Calculated properties

Compound & System & Theory & Remark & Solute-induced increase in specific grain boundary resistance [fΩ m²] & RA product [fΩ m²] & ⟨R⟩, average electron reflection probability [%] & Area-normalised Landauer conductance, G/A [×10¹⁵ S/m²] \\
\hline
symmetric Σ7 (321)[$\bar{1}$11] tilt grain boundary in RuAl (CsCl structure) decorated with Co on Al sites & 1.0 solute atoms/nm² & LDA + Landauer transport & the same calculation in r2SCAN missed its lab check on pure metals' clean boundaries; what a magnetic solute adds depends strongly on the functional; may not be converged & -0.050 & 1.02 & 58.2 & 0.5716 \\
symmetric Σ5 [001] tilt grain boundary on the (210) plane of CsCl-type NiAl containing Mn in place of Al & 1.36 solute atoms/nm² & r²SCAN + Landauer transport & this method missed its lab check on pure metals' clean boundaries; what a magnetic solute adds depends strongly on the functional; may not be converged & 0.044 & 0.861 & 46.7 & 0.5423 \\
Sn impurity at the bcc W Σ5 (310)[001] symmetric tilt GB & dopant on W site, 3.15 dopant atoms/nm² & r²SCAN + Landauer transport & this method missed its lab check on pure metals' clean boundaries; may not be converged & 0.67 & 1.81 & 61.1 & 0.3382 \\
scandium at a Σ5 (001) twist boundary in body-centered cubic molybdenum & dopant on Mo site, 1.01 dopant atoms/nm² & r²SCAN + Landauer transport & this method missed its lab check on pure metals' clean boundaries; may not be converged & 0.030 & 1.14 & 58.5 & 0.5125 \\
W at the Σ3 (112)[1-10] symmetric tilt grain boundary in fcc Ir & substituting for Ir, 1.38 solute atoms per nm² & r²SCAN + Landauer transport & this method missed its lab check on pure metals' clean boundaries; the solute hardly binds there; the solute's site lies off the boundary plane; may not be converged & 0.056 & 0.631 & 55.7 & 0.8828 \\
Mo-decorated Σ3(112)/[1$\bar{1}$0] STGB in fcc-Rh & dopant on Rh site, 2.83 dopant atoms/nm² & LAK + Landauer transport & the same calculation in r2SCAN missed its lab check on pure metals' clean boundaries; the solute hardly binds there; the solute's site lies off the boundary plane; may not be converged & 0.081 & 0.429 & 50.0 & 1.165 \\
Cu at the Σ3 (111)[1-10] symmetric tilt grain boundary (coherent twin) in fcc Al & substituting for Al, 1.21 solute atoms per nm² & PBEsol + Landauer transport & the same calculation in r2SCAN missed its lab check on pure metals' clean boundaries; the solute hardly binds there; the solute's site lies off the boundary plane; the functionals differ widely on the added resistance; may not be converged & -0.005 & 0.126 & 15.7 & 1.241 \\
W_Ni substitutional defect at the (011) twin boundary of MnP-type NiSi & 1.51 solute atoms/nm² & LAK + Landauer transport & the same calculation in r2SCAN missed its lab check on pure metals' clean boundaries; may not be converged & 0.13 & 2.02 & 53.0 & 0.2630 \\
Σ = 13 (320)[001] symmetrical tilt grain boundary decorated with boron in face-centred cubic Cu & interstitial occupancy, solute areal density of 4.34×10¹⁴ cm⁻² & LAK + Landauer transport & the same calculation in r2SCAN missed its lab check on pure metals' clean boundaries; may not be converged & 0.217 & 0.337 & 28.1 & 0.8349 \\
Ru substitutionals on Si sites at the (101) TB in C54 TiSi$_2$ & 1.24 solutes/nm², a < b < c setting & r²SCAN + Landauer transport & this method missed its lab check on pure metals' clean boundaries; may not be converged & 0.341 & 1.32 & 46.0 & 0.3476 \\
Σ3 (112)[1$\bar{1}$0] symmetric tilt grain boundary in fluorite CoSi$_2$ with Cu at the Si site & 2.89 solute atoms/nm² & PBEsol + Landauer transport & the same calculation in r2SCAN missed its lab check on pure metals' clean boundaries; may not be converged & 0.020 & 1.62 & 57.0 & 0.3517 \\
Zn substituting for Al at the Σ5 (310)[001] symmetric tilt grain boundary in θ-CuAl2 & 2.2 solute atoms/nm² & r²SCAN + Landauer transport & this method missed its lab check on pure metals' clean boundaries; may include another fault beside the boundary; may not be converged & 0.015 & 0.517 & 32.4 & 0.6258 \\
Ta substituting for Sc at the Σ5 (310)[001] symmetric tilt grain boundary in L12 Al$_3$Sc & 1.89 solute atoms/nm² & LAK + Landauer transport & the same calculation in r2SCAN missed its lab check on pure metals' clean boundaries; may not be converged & 0.060 & 1.87 & 51.9 & 0.2774 \\